First-principles data

wurtzite GaN, $\mathrm{V_{N}}$-$\mathrm{Cd_{Ga}}$, net spin 0 μB at charge +2 and 1 μB at charge +1 by HISS (remark: one charge is never the lowest (negative U); such values missed their lab check) => vertical emission energy if radiative (electron capture at charge +2) 1.95 eV, vertical photoionization energy (electron release from charge +1) 3.83 eV, vertical emission energy if radiative (hole capture at charge +1) 0.23 eV, vertical photoionization energy (hole release from charge +2) 2.11 eV
periclase (MgO), point defect $\mathrm{Pd_{Mg}}$, in its lowest form at each charge by HSE06 hybrid DFT (remark: the supercell may bias an open shell's anisotropy; not checked against measurements) => transition level above the valence band top at a hydrostatic volume change of -1.5% (+1/0) 2.270 eV, transition level above the valence band top at a hydrostatic volume change of +1.5% (+1/0) 2.206 eV, transition level above the valence band top at -2% biaxial strain in the (001) plane in the most favourable orientation (+1/0) 2.382 eV, transition level above the valence band top at +2% biaxial strain in the (001) plane in the most favourable orientation (+1/0) 2.225 eV, transition level above the valence band top at -1% strain under uniaxial stress along [110] in the most favourable orientation (+1/0) 2.249 eV, transition level above the valence band top at +1% strain under uniaxial stress along [110] in the most favourable orientation (+1/0) 2.194 eV
gaseous As(CF3)3, name: tris(trifluoromethyl)arsine by ωB97M-V//ωB97X-D3(BJ) => As 4p share of the extra electron's orbital in the relaxed anion 48 %, C 2p share of the extra electron's orbital in the relaxed anion 15 %, C 2s share of the extra electron's orbital in the relaxed anion 15 %, F 2p share of the extra electron's orbital in the relaxed anion 10 %, As 4s share of the extra electron's orbital in the relaxed anion 4 %, share of the extra electron's orbital in the relaxed anion that lies outside the free atoms' occupied shells 7 %
zinc-blende AlSb, point defect $\mathrm{H_{Sb}}$, charge -2, H relaxed off the site, like an interstitial beside a vacancy, no free-carrier scattering, 1e20 defects/cm³ by HSE06 (partly with r2SCAN force constants) + T-matrix and Boltzmann transport (remark: the same calculation in r2SCAN missed its lab check on dopants that give free carriers; from a small supercell, whose images affect the defect strongly; rough, as an atom is too loosely held to be harmonic) => lattice thermal conductivity at 300 K (with only the defect's mass change) 32.9 W/(m K)
amorphous indium-gallium oxide (1:1 In:Ga), In atom (bonded to 6 O; 2.92 Å from the defect) at an O vacancy holding two H (charge +2; as one H on metal and a hydroxyl; the missing O was bonded to 2 In and 1 Ga; nearest metals Ga at 1.9 Å, In at 2.3 Å, In at 2.3 Å, Ga at 3.6 Å and In at 3.7 Å) by LAK on r2SCAN geometries (remark: such values missed their lab check, which had only other elements; a learned potential made the glass) => quadrupole coupling C_Q of ¹¹⁵In -195 MHz
clean (110) surface of NiAl, O atom (bonded to C, and to Al of the surface) of intact adsorbed EtCOOH, coverage 1.08 per nm² by PBEsol ΔSCF on r2SCAN+rVV10 geometries (remark: not checked against measurements) => core-level O 1s binding-energy shift (relative to O bonded to C in gaseous EtCOOH, after adding the adsorbate-free surface's work function) -0.56 eV
[Sn(OH)$_4$(H$_2$O)$_2$] (solvent: water), distorted octahedral, singlet by B3LYP-D4/C-PCM with no outer waters => O-H bond length of the most positive H 0.973 Å, zero-point energy 263.0 kJ/mol, coordination number of Sn 6
m-ZrO$_2$, point defect $\mathrm{C_{O}}$, charge +2, spin 1, on the O site with 3 Zr at a mean 2.09 Å, about C1 symmetry, nucleus: Zr with 6 O at 2.03 to 2.32 Å and 1 C at 2.44 Å, 2.44 Å from the atom with the most spin by HSE06 hybrid DFT (remark: this charge is never the stable one; the ground state is unsure) => quadrupole coupling eQVzz/h of ⁹¹Zr -34.5 MHz, field-gradient asymmetry η 0.83, net spin on the atom (in its Voronoi cell) 0.082 electrons, net s spin on the atom (in its PAW sphere) 0.012 electrons, net p spin on the atom (in its PAW sphere) 0.005 electrons, net d spin on the atom (in its PAW sphere) 0.045 electrons
HCOOH* dissociation into HCO* and OH* on F-precovered Mo(110) (7.1 F/nm²), 1.12 nm² cell by harmonic transition-state theory on rev-vdW-DF2 (remark: this method missed its lab check on clean surfaces' barriers; the layer rearranges into a higher form than its reference, and a lower one may exist; the barrier may be too high, as the path starts above the reactants' lowest state) => log10 of the forward rate constant in s⁻¹ (200 °C) 8.6, log10 of the forward rate constant in s⁻¹ (300 °C) 9.5, log10 of the forward rate constant in s⁻¹ (400 °C) 10.1, log10 of the backward rate constant in s⁻¹ (300 °C, per site at unit coverages) -1.4
otherwise H-covered Si(001)-2×1 with rebonded SB steps, reaction CH3* + H* → CH4(g) (recombinative desorption) at two neighbouring rebonded atoms at a step's foot (Ge-CH3 and Ge-H), 4.73 nm² cell by rev-vdW-DF2//r2SCAN+rVV10 (remark: r2SCAN+rVV10 missed its lab check on barriers; a state with two lone dangling bonds may have a lower, spin-polarized form) => activation barrier 2.22 eV, reverse barrier (from the adsorbed products) 1.16 eV
amorphous SiO2 with 4.1 OH per nm², tris(acetylacetonato)iridium adsorbed on a full inhibitor layer of (dimethylamino)trimethylsilane (bound by SiMe3(NMe2) + H* → SiC3H9* + C2H7N; 2.8 per nm²), less one molecule per cell,, 1.45 nm² cell by transition-state theory on optB88-vdW//r2SCAN+rVV10 (remark: not checked against measurements; one patch of a glass that a learned potential made; the slab has a lower form; with estimated vibrations) => Arrhenius activation energy of molecular desorption (250 °C) 1.03 eV, log10 of the rate constant of molecular desorption in s⁻¹ (150 °C) 6.6, log10 of the rate constant of molecular desorption in s⁻¹ (250 °C) 9.0, log10 of the rate constant of molecular desorption in s⁻¹ (350 °C) 10.6
SiH$_2$Cl$_2$ adsorbate on the Si termination of TiSi$_2$(111) (C54 structure) with an existing chlorine adlayer of 10.3 atoms nm⁻², 1.36 nm² cell by optB88-vdW//rev-vdW-DF2 (remark: the same calculation in rev-vdW-DF2 missed its lab check on clean surfaces; the surface itself rearranges; the layer rearranges into a lower form than its reference; an adsorbed state may be short-lived; the layer has a lower arrangement that the search missed; may include a further rebuilding of the surface; it binds differently on the clean surface) => change in adsorption energy from the clean surface (positive if weaker) 0.03 eV
the gas-phase dissociation TiI4⁺ → TiI3 + I⁺ by ωB97M-V//ωB97X-D3(BJ) (remark: not checked against measurements; unsure, as CCSD(T) disagrees; includes a large, rough spin-orbit shift) => dissociation energy at 0 K 3.16 eV
molybdenite (MoS$_2$) [P6$_3$/mmc], point defect $\mathrm{Li_{i}}$, with the pure elements as reservoirs by HSE06 hybrid DFT (remark: a lower state may be missing; not checked against measurements) => formation energy with Fermi level in mid gap -1.05 eV, most stable charge with Fermi level in mid gap 1 e, formation energy with Fermi level at valence band top (charge +1) -1.77 eV
beta-Sn [010](701) STGB by RPBE (remark: the same calculation in r2SCAN missed its lab check; may depend on the cell's size; the boundary is a wide layer; sensitive to the k-points) => grain boundary energy 0.183 J/m²
bare tungsten(110), reaction Hf(NMe2)4 → C8H23HfN4* + H* (by C-H scission; Hf(NMe2)4 = tetrakis(dimethylamido)hafnium) at a full inhibitor layer of butyl(dimethylamino)dimethylsilane (bound by SiMe2(nBu)(NMe2) → SiC8H20N* + ½ H2; 2.0 per nm²), 1.48 nm² cell, gas at 10 Pa by transition-state theory on r2SCAN+rVV10 (remark: not checked against measurements; an unconfirmed saddle; assumes that the H is carried off; the inhibitors move aside, over an unknown barrier; with estimated vibrations) => log10 of the net rate per site in s⁻¹, ignoring competing reactions (150 °C) -12.3, log10 of the net rate per site in s⁻¹, ignoring competing reactions (250 °C) -11.3, log10 of the net rate per site in s⁻¹, ignoring competing reactions (350 °C) -10.5
In1 P1 [F$\bar{4}$3m], non-dissociated 60° dislocation, Burgers vector 1/2⟨110⟩, line along ⟨110⟩, glide plane (111), core structure: glide set, with a 5/7 ring and a single period, dipole array with cores 20 Å apart by HSE06 on r2SCAN geometries (remark: not checked against measurements) => line energy (core and elastic parts, mean of the In and P cores) 0.841 eV/Å
a-WO$_3$ surface (4.1 OH nm⁻²) representing the native oxide of tungsten, reaction [C2H3O2]* + MoO2Cl2 → Cl* + [C2H3O2]MoO2Cl at a full inhibitor layer of acetic acid (bound by AcOH + OH* → C2H3O2* + H2O; 3.4 per nm²), less one molecule per cell,, 1.46 nm² cell by r2SCAN+rVV10 (remark: not checked against measurements; from a constrained structure, not a true saddle; one patch of a glass that a learned potential made) => transition-state energy (relative to the separated reactants) 1.19 eV, activation barrier (from the adsorbed state) 2.01 eV
the reaction Al(CH3CH(CH2)CH3)2(Me-amd)* → Al(CH3CH(CH2)CH3)2* + Me-amd* on Al-terminated θ-CuAl2(001), Me-amd: N,N'-dimethylacetamidinate by rev-vdW-DF2 (remark: this method missed its lab check; the path may rise further; only an estimate, as no saddle converged) => activation barrier from the adsorbed reactant 0.95 eV, energy of the transition state relative to the gas-phase reactant -0.97 eV
Os [P63/mmc] by r2SCAN meta-GGA (remark: not checked against measurements) => bulk ballistic conductance per area at 300 K (along [0001]) 1.44 ×10¹⁵ S/m²
Ti$_2$InC MAX phase, averaged over orientations, single crystal with fully diffuse surfaces by r2SCAN with spin–orbit coupling + a Boltzmann size-effect model (remark: not checked against measurements; its bulk resistivity comes from a calculation that missed its lab check) => thin-film resistivity at 295 K (5 nm thick) 57.6 μΩ cm, thin-film resistivity at 295 K (10 nm thick) 40.0 μΩ cm, thin-film resistivity at 295 K (20 nm thick) 30.3 μΩ cm, thin-film resistivity at 295 K (50 nm thick) 24.2 μΩ cm
elementary step *EtCp → *cyclo[C(CHCH$_3$)CHCHCHCH] + *H over Ru(10$\bar{1}$1) by harmonic transition-state theory on rev-vdW-DF2 (remark: this method missed its lab check on barriers) => log10 of the forward rate constant in s⁻¹ (200 °C) 13.0, log10 of the forward rate constant in s⁻¹ (300 °C) 13.1, log10 of the forward rate constant in s⁻¹ (400 °C) 13.1, log10 of the backward rate constant in s⁻¹ (300 °C, per site at unit coverages) 6.8
m-HfO$_2$($\bar{1}$11) fluorinated to 18.3 F per nm², ligand transfer F* + HCOOH → HCOO* + HF, which hands HCOO to a top Hf atom (originally bonded to 5 F and 3 O), 1.31 nm² cell by r2SCAN+rVV10 (remark: not checked against measurements; the starting site has a lower form; the surface is metastable, as it has a lower form) => adsorption energy before reaction (negative if bound) -1.29 eV, reaction energy (from the separated reactants to the adsorbed products, before desorption) 0.02 eV, reaction energy (from the separated reactants to the separated products, in the surface's lowest form found) -0.32 eV
corundum (Al$_2$O$_3$), $\mathrm{V_{Al}}$-$\mathrm{Ge_{Al}}$, charge -1, spin 1/2, about C1 symmetry, nucleus: Al with 6 O at 1.83 to 1.96 Å, 1.87 Å from the atom with the most spin by DD-PBE0 on HSE06 geometries (remark: the isotropic part lacks core polarization) => isotropic ²⁷Al hyperfine coupling a -24.7 MHz, axial ²⁷Al hyperfine coupling b (A∥ = a + 2b) 1.31 MHz
ScF3(100) at its sixfold site, reaction ScI2* + F* → Sc vacancy + ScFI2(g) at a top Sc atom (originally bonded to 6 F), 1.62 nm² cell by HSE06-D3(BJ)//r2SCAN+rVV10 (remark: not checked against measurements; includes a rearrangement of the surface; the vacancy's form may be peculiar to r2SCAN+rVV10) => desorption energy of the etch product 5.36 eV
amorphous indium-gallium oxide (3:1 In:Ga), O atom (bonded to 2 In and 1 Ga; 2.89 Å from the defect) at an O vacancy (charge 0; the missing O was bonded to 1 In and 2 Ga; nearest metals Ga at 1.5 Å, In at 1.9 Å, Ga at 2.4 Å, Ga at 2.7 Å and Ga at 3.5 Å) by HSE06 on r2SCAN geometries (remark: such values missed their lab check; a learned potential made the glass) => quadrupole coupling C_Q of ¹⁷O 3.92 MHz
gaseous GaCl3(py), name: trichloro(pyridine)gallium by ωB97M-V//ωB97X-D3(BJ) (remark: not checked against measurements) => vertical ionization energy 10.66 eV, adiabatic ionization energy 9.73 eV, vertical electron affinity 0.83 eV, adiabatic electron affinity 1.36 eV, anion vertical detachment energy 1.68 eV
bare Cu(111), reaction Hf(NMe2)4 → C8H23HfN4* + H* (by C-H scission; Hf(NMe2)4 = tetrakis(dimethylamido)hafnium) at a full inhibitor layer of butylamine (bound by BuNH2 → C4H10N* + ½ H2; 6.1 per nm²), less one molecule per cell,, 1.48 nm² cell by rev-vdW-DF2//r2SCAN+rVV10 (remark: not checked against measurements; a product has no bond to the surface, and might desorb) => reaction energy (from the separated reactants to the adsorbed products) 0.89 eV
anatase TiO$_2$ (101) (bulk I41/amd, free-standing slab, 4 cation layers), 2×1 cell, with 2 × (O replaced by 2 F) on each face per 39 Å² cell by r2SCAN+rVV10 (remark: the same calculation in HSE06 missed its lab check; the k-mesh can miss a band edge) => ionisation energy (from the bulk band edge, mean of both faces) 9.54 eV
MnP-type NiSi, Cr–vacancy pair moving on the Ni sublattice, path: the lowest for long-range travel along one line by RPBE (remark: a rival form or path lies close; not checked against measurements) => migration volume (positive if pressure raises the barrier) 3.0 Å³, slope of the migration barrier with tensile biaxial strain in the (001) plane -163 meV/%, slope of the migration barrier with tensile strain under uniaxial stress along [100] -125 meV/%
wurtzite AlN, point defect $\mathrm{Na_{i}}$, charge +1, no free-carrier scattering, averaged over directions by PBEsol (partly with r2SCAN force constants) + T-matrix and Boltzmann transport (remark: the same calculation in r2SCAN missed its lab check on dopants that give free carriers; the defect's scattering is probably a little low) => threshold defect concentration (lowering the lattice thermal conductivity at 300 K by 10%) 1.2e+19 cm⁻³, threshold defect concentration (lowering the lattice thermal conductivity at 300 K by 50%) 1.9e+20 cm⁻³
Cl_O defect in a-Ga-Zn-O (Ga/Zn = 1/1), at an O site originally bonded to Ga at 1.79 Å, Zn at 1.90 Å, Zn at 1.95 Å, Fermi level at the conduction band minimum, against ½Cl2 and ½O2 by HSE06 (relaxed in HSE06) (remark: a learned potential made the glass; not checked against measurements; one site in one model; the ion has left its site, so it's more like an interstitial near a neutral vacancy) => formation energy (charge -1) 1.66 eV